Computed values

formula, symmetry, functional, formation enthalpy [eV/atom]
rhombohedral Ba2BN2H, "R-3m, No. 166", HSE06, -0.95